Calculated properties

DFT-HSE06 run on pyrite-type SnO2 in Pa-3, +1.12% shear strain between [110] and [001] (remark: doubtful) finished: hole mass (harmonic mean over directions) = 1.826 m_e